* HfNbC2 (P4/mmm): GGA-PBEsol (remark: doubtful) E_mix (ref. HfC and NbC, both Fm-3m) -6.973 meV atom⁻¹